{"compound": "cyclo[CH2CH2CH2CH2CH2CH2CHCH]* on Cu(111)", "method": "rev-vdW-DF2", "d(C_ads–Cu_surf), shortest [angstrom]": 2.38, "length of the longest C-C bond within the adsorbed species [angstrom]": 1.54}